Simulation summary

Task: estimate the PBE+rVV10L result for Cd on the Y site (CdY) in lanthanum yttrium oxide LaYO3 (space group P3m1) (1 in 6) (remark: doubtful: it includes the strain energy of another functional's geometry).
Answer: substitution energy 8.0 eV

Q: What does DFT (PBE) give for Te on the P site (TeP) (site 1 of 2) in magnesium phosphide Mg3P2 (space group Ia-3) (1 in 16) (remark: doubtful: it includes the strain energy of another functional's geometry)?
A: The substitution energy is 1.6 eV.

Q: What does MACE-MPA-0 (machine-learned potential) give for Ga on the Si site (GaSi) (site 5 of 5) in ordered Sn0.0625Ge0.0625Si0.875 (space group P-42m) (1 in 28)?
A: The substitution energy is 0.3 eV.

Q: What does MACE-MPA-0 (machine-learned potential) give for Nb on the Sc site (NbSc) in scandium tantalum boride ScTaB4 (space group Pmmm) (1 in 4)?
A: The substitution energy is 0.7 eV.

Task: estimate the r2SCAN meta-GGA result for Fe on the Re site (FeRe) in thorium rhenium boride ThReB4 (space group Cmmm) (1 in 4).
Answer: substitution energy 0.4 eV

Task: estimate the r2SCAN+D3(BJ) result for P on the Se site (PSe) in ZrTiS3Se (space group P3m1) (1 in 4) (remark: doubtful).
Answer: substitution energy 2.0 eV

Task: estimate the PET-OMat-S (machine-learned potential) result for Zn on the Al site (ZnAl) in intermetallic LuAl3 (space group P63/mmc) (1 in 18).
Answer: substitution energy 0.1 eV

Task: estimate the r2SCAN+D4 result for Br on the Te site (BrTe) (site 3 of 5) in ordered Sb2S0.5Te2.5 (space group P1) (1 in 15) (remark: doubtful: it includes the strain energy of another functional's geometry).
Answer: substitution energy -0.2 eV

Task: estimate the DFT (PBE) result for Sc on the Ta site (ScTa) in intermetallic TiTaAl4 (space group Amm2) (1 in 6).
Answer: substitution energy -0.7 eV

Task: estimate the DFT (PBE) result for Cl on the O site (ClO) in Ge2N2O (space group Cm) (1 in 6) (remark: doubtful: it includes the strain energy of another functional's geometry).
Answer: substitution energy 3.5 eV

Task: estimate the revPBE result for Ge on the Sn site (GeSn) in chalcopyrite BeSnAs2 (1 in 8).
Answer: substitution energy 0.1 eV

Q: What does r2SCAN meta-GGA give for Sc substituting for Zr (site 2 of 3) in HfZr5N6 (space group P-1) (1 in 10)?
A: The substitution energy is -0.7 eV.